Q: What does HSE06 hybrid DFT give for an As dangling bond (backed by one As, one Ga and one In) with added SH near the interface of Al2O3 on As-terminated In0.5Ga0.5As(001) (in the In0.5Ga0.5As, 0.9 Å away from interface 1 with Al2O3, top (001) face, arsenic termination) (remark: one site in one model; shallow levels aren't counted; a lower structure may be missing; the passivant also bonds to other atoms)?
A: The stable charge across the gap of In0.5Ga0.5As is 0.00 e.

Task: estimate the HSE06 hybrid DFT result for an As vacancy in the interfacial region of pseudomorphic In0.5Ga0.5As on InP(001) (0.8 Å from interface 1 on the In0.5Ga0.5As side) (remark: one site in one model; shallow levels aren't counted).
Answer: stable charge across the gap of In0.5Ga0.5As 1 e